Calculated properties

## indium gallium zinc oxide InGaZnO4 (P2/m), F_O–Li_Zn complex, Ga and Zn ordered in rows, charge +2, spin 1, on the O site with 3 In and 1 Zn at a mean 2.12 Å, about C1 symmetry, nucleus: Li with 4 O at 1.87 to 2.11 Å and 1 F at 2.04 Å, part of the defect, 1.96 Å from the atom with the most spin
r2SCAN on HSE06 geometries results
⁷Li Fermi contact coupling A_iso: -2.17 MHz
anisotropic ⁷Li hyperfine constant b (A∥ = a + 2b): 1.27 MHz
⁷Li quadrupole coupling constant (QCC): 0.12 MHz
site spin magnetisation (Voronoi-cell integration): -0.008 electrons

## H-terminated Si(100)-(2×1), one H per surface dimer atom, H2 adsorbed, at a gas pressure of 10 Pa, in a 1.18 nm² simulation cell
transition-state theory on ωB97M-V//r2SCAN+rVV10 results
remark: not checked against measurements
base-10 logarithm of the equilibrium fractional coverage of the intact adsorbate at 250 °C, without reactions: -7.3

## α-cristobalite SiO2(101) slab bearing 4.9 single silanols (≡Si-OH) per square nanometer of surface, band of the bend of OH bonded to Si (the higher in wavenumber of 2 such; one mode per cell) at the reacting site after the step O-H* + SiH3(NiPr2) → O-SiH3* + HNiPr2, supercell cross-section 1.6 nm²
rev-vdW-DF2 results
remark: such values missed their lab check in r2SCAN+rVV10; the product may have lower forms; less sure, as it couples to atoms that were held
harmonic frequency ω: 890 cm-1

## Ru at the Σ5 (001) twist grain boundary in bcc Mo, most stable site, one solute atom per 0.99 nm²
DFT (r2SCAN) results
minimum Ru-Mo distance from the solute: 2.47 Å
q_Bader of the Ru solute: -0.87 e
m_Hirshfeld of the Ru solute: 0.00 μ_B
Ru solute Voronoi volume: 15.5 Å3

## (2×2)-O/Ru(0001) (0.25 ML, hcp hollow), C atom (in C6H6Mo; bonded to H, 2 C and Mo; one of 6 alike) of reacted Mo(C6H6)2 (split into C6H6Mo (on O and Ru) and C6H6 (with no bond to the surface)), surface coverage 0.99 nm⁻²
RPBE ΔSCF on r2SCAN+rVV10 geometries results
remark: not checked against measurements; other products may be lower
core-level C 1s binding-energy shift (relative to C bonded to H, 2 C and Mo in gaseous Mo(C6H6)2, after adding the adsorbate-free surface's work function): -0.33 eV

## surface-hydroxylated m-HfO2(-111) (2.3 OH_t and 2.3 OH_br per nm²), C atom (in C4H13HfN2O; bonded to 3 H and N; one of 4 alike) of the adsorbed product of the step O-Hf(NMe2)3* + H2O → O-Hf(NMe2)2(OH)* + HNMe2 (earlier: Hf(NMe2)4 binds at O-H and loses NMe2 as HNMe2), surface coverage 0.76 nm⁻²
HSE06 ΔSCF on r2SCAN+rVV10 geometries results
remark: its lab check passed, but had no case like this; the product may have lower forms
C 1s XPS peak position on a binding-energy scale zeroed at the adsorbate-free surface's vacuum level and calibrated with one measured line: 290.33 eV

## L10 PtCd, structure optimized with r2SCAN
PBEsol + Boltzmann transport with a constant mean free path results
remark: not checked against measurements
transverse orbital magnetoresistance Δρ/ρ at Bλ = 100 T nm (averaged over three axes): 0.46 %
transverse orbital magnetoresistance Δρ/ρ at Bλ = 1000 T nm (averaged over three axes): 18 %
relative resistivity change from orbital motion in a longitudinal magnetic field, averaged over three axes at Bℓ = 100 T nm: 0.096 %
relative resistivity change from orbital motion in a longitudinal magnetic field, averaged over three axes at Bℓ = 1000 T nm: 2.0 %